Simulation summary

## tetragonal Hg4ZnSeTe4 [I-4, No. 82], Hg-site Al, 1 in 12
PBEsol results
ΔE_sub: -0.16 eV

## trigonal Sr3Cu4As4 [P-3m1, No. 164], Sr-site La (site 2 of 2), 1 in 9
PET-OMat-S (machine-learned potential) results
ΔE_sub: -0.84 eV

## anti-bixbyite Mg3N2, N-site Se (site 1 of 2), 1 in 16
HSE06 results
remark: doubtful: it includes the strain energy of another functional's geometry
ΔE_sub: 1.86 eV

## Zr2Pd4ZnAl [P-3m1], Co substituting for Pd (next to 4 Pd, 3 Zn and 4 Zr), 1 in 16
MACE-MPA-0 (machine-learned potential) results
ΔE_sub: 0.94 eV

## tetragonal BaCa2Mg [P4/mmm, No. 123], Mg-site Cu, 1 in 8
WC results
ΔE_sub: 0.51 eV

## trigonal MnTa2S4Se2 [P3m1, No. 156], Ta-site vanadium (site 1 of 2), 1 in 8
HSE06 results
remark: not the ground state; doubtful: it includes the strain energy of another functional's geometry
ΔE_sub: 0.20 eV

## cubic RbVN2 [Fd-3m, No. 227], N-site P, 1 in 16
SOGGA results
remark: doubtful: the cell's symmetry or starting geometry may have kept it from a lower structure
ΔE_sub: 1.76 eV

## Ru2CoAl3 [Fmmm], Ga substituting for Al (next to 2 Co and 6 Ru), 1 in 12
r²SCAN results
ΔE_sub: 0.74 eV

## cubic Mo3Ir [Pm-3n, No. 223], Mo-site Ti, 1 in 24
r²SCAN results
ΔE_sub: -1.22 eV

## fluorite-type PtAl2 [Fm-3m], Li substituting for Pt, 1 in 16
r²SCAN results
remark: doubtful
ΔE_sub: 3.62 eV

## tetragonal V2RhGa [I4/mmm, No. 139], Ga-site In, 1 in 8
r²SCAN results
ΔE_sub: 1.29 eV

## tetragonal TaMnRh6 [P4/mmm, No. 123], Ta-site Nb, 1 in 4
r²SCAN results
ΔE_sub: 0.23 eV

## tetragonal Cr2B [I4/mcm, No. 140], B-site Ga, 1 in 8
r2SCAN-L results
remark: doubtful: it includes the strain energy of another functional's geometry
ΔE_sub: 3.27 eV

## trigonal CsGeBiBr6 [P312, No. 149], Br-site Se, 1 in 18
r²SCAN results
remark: doubtful: it includes the strain energy of another functional's geometry
ΔE_sub: 1.70 eV

## monoclinic As2Se3 [C2/m, No. 12], As-site Pd (6-fold site), 1 in 12
PBEsol results
remark: doubtful: it includes the strain energy of another functional's geometry
ΔE_sub: 0.08 eV

## luzonite Cu3AsS4, Cu-site Al (site 1 of 2), 1 in 12
WC results
remark: doubtful: it includes the strain energy of another functional's geometry
ΔE_sub: -1.57 eV